## InGaZnO4 (P2/m), N on O's site, Ga and Zn ordered in rows, charge 0, spin 1/2, on the O site with 2 Ga and 2 Zn at a mean 2.03 Å, about Cs symmetry, nucleus: Zn with 4 O at 1.95 to 1.99 Å, 2.5 Å from the atom with the most spin
DD-PBE0 on HSE06 geometries results
C$_{Q}$(⁶⁷Zn): -6.05 MHz
atomic spin population (Voronoi partitioning): 0.019 electrons

## ZnO, Ag-on-Zn substitution, charge +1, spin 1, about Cs symmetry, nucleus: Zn with 4 O at 1.95 to 2.01 Å, 3.41 Å from the atom with the most spin, mean of 2 alike
DD-PBE0 on HSE06 geometries results
C$_{Q}$(⁶⁷Zn): 11.2 MHz
atomic spin population (Voronoi partitioning): 0.005 electrons